Crystal, Symmetry, Theory, Surface energy per unit area [J/m²]
Ag2GaBO4(101) slab, No. 82, r2SCAN, 0.59